Calculated properties

With optB88-vdW//rev-vdW-DF2, we obtain for the surface reaction NO(ads) → N(ads) + O(ads) on Al-terminated RuAl(100) (remark: the same calculation in rev-vdW-DF2 missed its lab check) an activation barrier from the adsorbed reactant of 0.00 eV.
Calculations on a C atom (bonded to 3 H and C; one of 2 alike) of intact adsorbed ZnEt2 on pristine (-111) facet of m-HfO2 (adsorption density 0.76 nm⁻²) with PBEsol ΔSCF on r²SCAN+rVV10 geometries (remark: its lab check passed, but had no case like this) yield a core-level C 1s binding energy (from the vacuum level of the adsorbate-free surface, calibrated to one measured line) of 289.77 eV.
Calculations on thermal ALD, film: RhAl, starting surface: RhAl(110), mixed Al/Rh termination, pulse sequence: RhH(PF3)4, Al(CH3)2Cl, H2 (doses: 10 Pa for 2 s then 100 Pa for 10 s then 100 Pa for 10 s, with 5 s purges) with a mean-field microkinetic model on rev-vdW-DF2 (worse than guessing on published processes) (remark: this model missed its lab check; growth from the precursor alone may be false; no growth of RhAl, with solid C favoured; that may be false, as this functional puts deposition too far uphill) yield a net Al growth per cycle (100 °C) of 0.00 atoms/nm² and a net Rh growth per cycle (100 °C) of 0.00 atoms/nm².
Calculations on the recoil ejection of GeH from the surface of H/Si0.5Ge0.5(100)-(2×1) at a coverage of 1 H per dimer atom (kick 25° from the outward normal at a random open azimuth to the group GeH as a whole, which has 2 Ge-Ge and 1 Ge-Si bonds to the surface and whose Ge lies 1.45 Å below the highest atom, 1.22 nm² cell at 0 K) with PBEsol on r²SCAN geometries (remark: not checked against measurements) yield a frozen-atom removal energy (to take neutral GeH far away with every atom frozen) of 6.09 eV.
Calculations on an O atom (bonded to 4 In at 2.15 to 2.22 Å; 4.2 Å from the defect's centre; 2.7 Å into the bixbyite In2O3 from the interface) at an O vacancy with added 2 F (charge 0; 0.8 Å into the amorphous Al2O3 from the interface) in a stack of In2O3(001) (bixbyite, Ia-3) with an amorphous Al2O3 overlayer with r²SCAN ΔSCF on HSE06 geometries (remark: atoms' shifts narrowly missed their lab check; one small model of the interface; includes a wider rearrangement of the stack) yield a core-level O 1s binding-energy shift (relative to the same atom without the defect) of 0.42 eV.
Calculations on polar orthorhombic (Pca21) HfO2 with Sr on 3.12% of the cation sites and compensating vacancies on 1.56% of the O sites ((001) film at +1% biaxial strain, one quasi-random Hf31SrO63 cell, lowest unconstrained path found for polarization reversal in 32 formula units) with r²SCAN+rVV10 yield a volume per cation site (at the transition state) of 34.22 Å³ and a calculated band gap (at the transition state) of 4.0 eV.
With ωB97M-V//ωB97X-D3(BJ), we obtain for gaseous Co(EtCp)⁺ (quartet, cation of: (ethylcyclopentadienyl)cobalt) (remark: the doublet is spin-contaminated, so the true gap may differ much) an electronic energy of the doublet relative to the quartet of 0.31 eV.
With harmonic transition-state theory on optB88-vdW//rev-vdW-DF2, we obtain for the Langmuir–Hinshelwood step cyclo[C(CHC)CCHCHCH](a) + O(a) → cyclo[C(CHC)CCCHCH](a) + OH(a) over Ru(0001) (remark: the same calculation in rev-vdW-DF2 missed its lab check on barriers) a log10 of the forward rate constant in s⁻¹ (200 °C, per site at unit coverages) of -4.5, a log10 of the forward rate constant in s⁻¹ (300 °C, per site at unit coverages) of -1.5, a log10 of the forward rate constant in s⁻¹ (400 °C, per site at unit coverages) of 0.7 and a log10 of the backward rate constant in s⁻¹ (300 °C, per site at unit coverages) of 5.4.
Calculations on a phosphorus dopant on a silicon site (PSi) in zircon (ZrSiO4) (dopant-favourable growth limit, (Δμ_P, Δμ_Si) = (0, -2.24) eV with respect to the elements) with r²SCAN with HSE06 band edges + a polaron self-interaction correction (remark: not checked against measurements) yield a formation energy with Fermi level at valence band top (charge 0) of 1.51 eV.
Calculations on the gas-phase reaction CH2F2 → CHF2 + H with a collision-limit estimate on PBE0-D3(BJ) with Lindemann falloff (remark: not checked against measurements) yield a log10 of an upper bound on the rate constant in s⁻¹ (300 °C, in 100 Pa of N2) of -23.2.
Calculations on a Ga atom (bonded to 5 O; to 6 O without the defect; 2.13 Å from the defect) at an O vacancy (charge +2; the missing O was bonded to 3 In and 1 Ga; nearest metals Ga at 2.1 Å, In at 2.3 Å, In at 2.4 Å, In at 2.8 Å and Zn at 2.9 Å) in amorphous 3:2:1 indium-gallium-zinc oxide with LAK on r²SCAN geometries (remark: such values missed their lab check; a learned potential made the glass; includes a lasting rearrangement of the glass) yield a quadrupole coupling C_Q of ⁷¹Ga of 9.4 MHz.
With r²SCAN+rVV10, we obtain for W(NtBu)2(NMe2)2 adsorbed on 4H-SiC(0001), with one OH on each top Si atom (associative (non-dissociative) adsorption at 0.56 nm⁻²) (remark: an idealized termination) a deformation energy of the surface of 0.01 eV, a deformation energy of the adsorbate of 0.02 eV, an interaction energy of the deformed adsorbate and surface of -0.84 eV and a nonlocal dispersion term of the adsorption energy of -0.66 eV.